NbNiPd [I4mm] / DFT (PBEsol) / average volume per atom: 14.2 Å^3/atom
In2O2ClBr [Pmm2] / rVV10 / calculated band gap: 1.73 eV
NiPSe3 (nickel phosphorus triselenide) [C2/m], +3.6% biaxial strain in (001), no Poisson relaxation / HSE12s (remark: not the ground state) / net magnetization: 0.40 μ_B/atom
Ba6ZrSe5O3 [Fmm2] / DFT (r2SCAN) / effective mass of electrons: 0.50 m0